Calculated properties

LDA gives SnAu2F8 [P-1] (remark: doubtful) a mean electron mass of 3.50 electron masses.